CaMg2Au3 (P4/mmm) by HSE06 => ΔE_f -0.62 eV atom⁻¹
tetragonal Sc2AgGa (P4/mmm) by r²SCAN => density of electronic states g(E) within roughly 0.2 eV on either side of the Fermi level 0.765 states/eV per atom, orientationally averaged unscreened plasma frequency 4.356 eV, bare in-plane plasma frequency ω_p,ab 4.316 eV, Drude plasma frequency for light polarized along c 4.434 eV, orientation-averaged ρλ product 12.42 10⁻¹⁶ Ω m², resistivity–mean free path product in the basal plane 12.41 10⁻¹⁶ Ω m²